DFT results

DFT-r2SCAN run on Be-doped AlAs (F-43m, 3.4×10²⁰ cm⁻³, 1.56% of Al sites substituted), neutral dopants on a regular lattice, r2SCAN cell of the dopant-free crystal, SOC off (remark: the same calculation in HSE06 missed its lab check) finished: plasma effective mass of holes (undoped host, rigid bands, same carrier density) = 0.539 mₑ, unscreened plasma frequency ħω_p (rigid-band model of the undoped host, same hole density) = 0.935 eV
TASK on r2SCAN geometries run on F-43m BAs with [Se_As] = 1.1×10²¹ cm⁻³ (3.12% of As sites), neutral dopants on a regular lattice, r2SCAN cell of the dopant-free crystal, SOC off (remark: the same calculation in HSE06 missed its lab check) finished: rigid-band electron optical effective mass of the undoped host at equal carrier density = 0.347 mₑ, unscreened ħω_p (undoped host, rigid bands, same electron concentration) = 2.13 eV
HSE06 on r2SCAN geometries run on F-43m SiGe with [Zn_Ge] = 1.5×10²¹ cm⁻³ (6.25% of Ge sites), ordered alloy, periodic dopants in charge state q = 0, undoped lattice parameters from r2SCAN, w/o SOC (remark: this method missed its lab check) finished: plasma effective mass of holes (undoped host, rigid bands, same carrier density) = 0.388 mₑ, unscreened plasma frequency ħω_p (rigid-band model of the undoped host, same hole density) = 3.23 eV
LAK on r2SCAN geometries run on P-4m2 InAlP2 doped with 6.8×10^20 cm^-3 S on P sites (3.12% substitution), ordered alloy, periodic dopants in charge state q = 0, undoped lattice parameters from r2SCAN, w/o SOC (remark: the same calculation in HSE06 missed its lab check) finished: rigid-band electron optical effective mass of the undoped host at equal carrier density = 0.462 mₑ, unscreened ħω_p (undoped host, rigid bands, same electron concentration) = 1.43 eV
DFT-r2SCAN run on BAs (F-43m) with Si on 1.56% of the B sites (5.7×10²⁰ cm⁻³), periodic array of neutral dopants, at the undoped r2SCAN lattice, no spin-orbit coupling (remark: the same calculation in HSE06 missed its lab check) finished: rigid-band electron optical effective mass of the undoped host at equal carrier density = 0.330 mₑ, unscreened ħω_p (undoped host, rigid bands, same electron concentration) = 1.54 eV
DFT-r2SCAN run on F-43m GaP with [Se_P] = 1.5×10²¹ cm⁻³ (6.25% of P sites), neutral dopants on a regular lattice, r2SCAN cell of the dopant-free crystal, SOC off (remark: the same calculation in HSE06 missed its lab check; the sampled k-points may miss some valleys) finished: electron optical mass in the jellium-doped pure host at equal carrier density = 0.401 mₑ, unscreened ω_p of the jellium-compensated pristine host at equal electron concentration = 2.30 eV
TASK on r2SCAN geometries run on GaAlAs2 (P-4m2) with Cd on 12.5% of the Ga sites (1.4×10²¹ cm⁻³), ordered alloy, periodic array of neutral dopants, at the undoped r2SCAN lattice, no spin-orbit coupling (remark: the same calculation in HSE06 missed its lab check) finished: plasma effective mass of holes (undoped host, rigid bands, same carrier density) = 0.503 mₑ, unscreened plasma frequency ħω_p (rigid-band model of the undoped host, same hole density) = 1.94 eV
DFT-r2SCAN run on P-4m2 phase of Si3Ge with gallium substituted for 1.56% of its germanium atoms (1.9×10²⁰ dopants per cm³), ordered alloy, periodic dopants in charge state q = 0, undoped lattice parameters from r2SCAN, w/o SOC (remark: the same calculation in HSE06 missed its lab check) finished: plasma effective mass of holes (undoped host, rigid bands, same carrier density) = 0.315 mₑ, unscreened plasma frequency ħω_p (rigid-band model of the undoped host, same hole density) = 0.908 eV